DFT results

Calculations on a C atom (bonded to 3 H and C) of intact adsorbed SiMe3(OEt) on hydroxylated (-111) face of monoclinic-phase HfO2 bearing 2.3 terminal and 2.3 bridging OH groups per square nanometer (surface concentration Γ = 0.76 nm⁻²) with r²SCAN ΔSCF on r²SCAN+rVV10 geometries (remark: not checked against measurements) yield a core-level C 1s binding-energy shift (relative to C bonded to 3 H and C in gaseous SiMe3(OEt)) of -0.23 eV, an initial-state part of the C 1s shift (relative to C bonded to 3 H and C in gaseous SiMe3(OEt)) of 0.89 eV and a final-state (screening) part of the C 1s shift (relative to C bonded to 3 H and C in gaseous SiMe3(OEt)) of -1.12 eV.